First-principles data

[DFT-r2SCAN] SnZn₂Y (No. 123): (ρλ)_max (worst transport axis) = 15.4 ×10⁻¹⁶ Ω m²
[r²SCAN+rVV10] BaNiCu (P21/m): (ρλ)_max (worst transport axis) = 78.6 ×10⁻¹⁶ Ω m²